Computed values

At the HSE12s level, the (10-10) surface plane of Rh2NiZn3 (P-3m1, No. 164) (10.8 Å slab) shows a work function of 4.50 eV.
At the GGA-PBEsol level, the (110) surface plane of Sc2NiIn (P4/mmm, No. 123) (4.5 Å slab) shows a work function of 3.62 eV.
At the HSE level, the (010) surface plane of SrMg5In6 (Cmmm, No. 65) (21.2 Å slab) shows a work function of 3.77 eV.
According to GGA-PBEsol, the (110) surface plane of WMoAl2 (P4mm, No. 99) (6.8 Å slab) has a work function of 4.68 eV.